DFT results

| formula | case | method | remark | CTL (+1/-1) relative to the m-ZrO₂ VBM [eV] |
|---|---|---|---|---|
| H atom in an interstitial position near the boundary between monoclinic ZrO₂(001) and amorphous SiO₂ | 6.3 Å into the amorphous SiO2 from interface 1, bonded to 1 O at charge +1, bonded to 1 Si at charge -1 | HISS | one site in one model; its depth differs with its charge; the same calculation in HSE06 missed its lab check | 4.66 |